Simulation summary

| Formula | Space group | Case | Theory | Mean radial shift ⟨Δr⟩ of the defect's first neighbours (negative if inward) [Å] | Maximum host-atom displacement Δr_max [Å] |
|---|---|---|---|---|---|
| hexagonal Bi₂PtSr₆ | P-62m | neutral strontium antisite on the bismuth site, cell size N_atoms = 27 | r²SCAN | 0.205 | 0.631 |
| monoclinic B₃Co₄ | C2/c | neutral boron vacancy (10-fold site), cell size N_atoms = 42 | r²SCAN | 0.009 | 0.074 |